First-principles data

ScCoSi [No. 129] by DFT (r2SCAN) -> volume 15.1 Å³ per atom